{"formula": "monoclinic CdAsP", "sg": "C2", "xc": "PET-MAD-S 1.6 (machine-learned potential)", "remark": "doubtful: it relaxed to a cell whose proportions differ from the given one's by over 8%", "volume [Å³/atom]": 21.7}